Crystal & Space group & Method & Result \\
\hline
MnSi$_{2}$ & #181 & PBEsol & lowest optical phonon at the zone centre (negative if imaginary) 105.1 cm⁻¹ \\
Si$_{2}$TiZr$_{2}$ & #127 & LDA & volume 17 Å³/atom \\
NbRu$_{2}$Ti & #225 & PBEsol & formation energy -0.5 eV/atom \\
CuIr$_{2}$Zn & #12 & PBEsol & density of states within about 0.2 eV of the Fermi level 0.893 states/eV per atom; mean Fermi velocity 3.320 10⁵ m/s; shear modulus (Hill average) 94.67 GPa; Young's modulus (Hill average) 252.7 GPa; Poisson's ratio (Hill average) 0.335; longitudinal speed of sound in a polycrystal 4.876 km/s \\